DFT results

1. hexagonal MnAs (10-10) with a fcc Pt (100) overlayer: r²SCAN+rVV10 interface separation energy 3.36 J m⁻², shortest film–substrate distance 2.38 Å, junction contact potential 0.903 eV
2. zinc-blende AlSb (100) with a bcc W (100) overlayer, fit 2: r²SCAN+rVV10 (remark: this method failed a lab check: work of separation) interface separation energy 3.40 J m⁻²
3. P4/nmm BaHfN2(001) on R-3m RbLaSe2(10-14): r²SCAN+rVV10 interface separation energy 0.491 J m⁻², shortest film–substrate distance 2.43 Å, interfacial dipole -1.51 eV
4. Fm-3m MgO(100) on I4/mmm Sr4P2O(001): r²SCAN+rVV10 interface separation energy 0.590 J m⁻², shortest film–substrate distance 2.60 Å, interfacial dipole -0.169 eV
5. B20 PdGa (100) with a fluorite-type NiSi2 (110) overlayer: r²SCAN+rVV10 interface separation energy 1.95 J m⁻², shortest film–substrate distance 2.30 Å, junction contact potential 0.119 eV
6. Mo2C (111) (ζ-Fe2N type) with a W (110) overlayer: r²SCAN+rVV10 work of interfacial separation per unit area 4.54 J m⁻², work of adhesion Wad (at most 2γ_metal) 4.54 J m⁻², wetting angle 80.8 deg, interface spacing 1.76 Å
7. orthorhombic BiVO4 (010) with a cubic SrO (100) overlayer: r²SCAN+rVV10 interface separation energy 0.657 J m⁻², shortest film–substrate distance 2.62 Å, interfacial dipole -0.953 eV
8. rhombohedral RbNdS2 (10-14) with a hexagonal BeO (10-10) overlayer, fit 2: r²SCAN+rVV10 interface separation energy 0.984 J m⁻², shortest film–substrate distance 2.29 Å, interfacial dipole 0.966 eV
9. F-43m InP(110) on Cc BiScO3(010): r²SCAN+rVV10 interface separation energy 0.839 J m⁻², shortest film–substrate distance 2.10 Å, interfacial dipole 0.598 eV
10. tetragonal TiAlN2 (110) [rock salt (100)] with a hexagonal Sr (10-11) overlayer, fit 3: r²SCAN+rVV10 interface separation energy 0.762 J m⁻², shortest film–substrate distance 2.65 Å, junction contact potential 0.121 eV
11. cubic YZn (111) with a hexagonal Co (0001) overlayer: r²SCAN+rVV10 interface separation energy 3.08 J m⁻², shortest film–substrate distance 2.46 Å, junction contact potential 1.19 eV
12. Fm-3m BaF2(110) on P212121 GeF2(011): r²SCAN+rVV10 interface separation energy 0.564 J m⁻², shortest film–substrate distance 1.91 Å, interfacial dipole -1.56 eV